Computed values

Crystal  Symmetry  Case  Functional  Remark  Substitution energy E_sub [eV]
monoclinic Hf3ZrS5Se3  Cm  substitutional vanadium on the Hf site (next to 4 S and 2 Se), 1 in 6  DFT (LDA)  doubtful: it includes the strain energy of another functional's geometry  2.7
trigonal In3GaTeSe3  P3m1  Si_Ga, 1 in 4  MACE-MPA-0+D3(BJ) (machine-learned potential)  -  0.9
tetragonal TaMoCo6  P4/mmm  W_Ta, 1 in 4  DFT-PBEsol  -  0.7
Ba4Nb2O9  P63/m  K substituting for Ba (site 3 of 3), 1 in 8  DFT-PBEsol  doubtful  4.3